Simulation summary

At the GGA-PBEsol level, the band of the Mo-O stretch of OH bonded to Mo (mixed with the torsion of OH bonded to Mo; 2 modes per cell) at the reacting site after the step O-MoOCl3* + H2O → O-MoOCl2(OH)* + HCl (earlier: MoOCl4 binds at O-H and loses Cl as HCl) on α-cristobalite SiO2(101) with 4.9 single silanols per nm² (1.6 nm² cell) (remark: the product may have lower forms) shows a d_avg of the bonds involved in the stretching mode of 1.816 Å.